{"compound": "Rb₂PtC₂", "space_group": "P-3m1", "method": "HSE06@PBE", "theoretical band gap [eV]": 1.99}
{"compound": "CdCuO₂", "space_group": "P3m1", "method": "RPBE+D3", "theoretical band gap [eV]": 0.00}